Calculated properties

α-cristobalite SiO2(101) with a single-silanol density of 4.9 nm⁻², band of the Hf-O stretch of OH bonded to Hf (one mode per cell) at the reacting site before the step Hf-O-H* + Zr(NMe2)4 → Hf-O-Zr(NMe2)3* + HNMe2 (earlier: HfCl4 binds at O-H and loses Cl as HCl, then H2O replaces the grafted group's Cl with OH, releasing HCl (three times)), in-plane cell area of 1.6 nm² | r²SCAN+rVV10 (remark: not checked against measurements; less sure, as it couples to atoms that were held) | I_IR per cell (E ⊥ surface) 100 km/mol
In-Ga-Zn oxide (amorphous, 1:3:6 metal atomic ratio), O atom (bonded to 1 In, 1 Ga and 2 Zn; 3.20 Å from the defect) at interstitial H (charge -1; as H on metal; nearest metals Zn at 1.6 Å, In at 2.2 Å, Zn at 2.6 Å, Ga at 2.7 Å and Ga at 3.1 Å) | HSE06 on r²SCAN geometries (remark: such values missed their lab check; a learned potential made the glass; usually not the lowest form at this charge; includes a lasting rearrangement of the glass) | NQCC C_Q for ¹⁷O 3.48 MHz
SiO2/Si3N4 interface, N atom (bonded to 3 Si at 1.66 to 1.80 Å; 2.6 Å from the defect's centre; 4.0 Å into the amorphous Si3N4 from the interface) at interstitial O (charge -2; 3.2 Å into the amorphous Si3N4 from the interface) in a stack | HSE06 ΔSCF (remark: atoms' shifts narrowly missed their lab check; one small model of the interface; not converged with the cell's size) | N 1s BE shift (reference: mean peak position inside the amorphous Si3N4, defect absent) -1.34 eV
AlN, point defect K_Al, charge -1, spin 1/2, about Cs symmetry, nucleus: Al with 4 N at 1.87 to 1.90 Å, 4.48 Å from the atom with the most spin, mean of 2 alike | DD-PBE0 on HSE06 geometries (remark: the isotropic part lacks core polarization) | a_iso(²⁷Al) 4.91 MHz | ²⁷Al anisotropic hyperfine constant b (A∥ = a + 2b) 1.52 MHz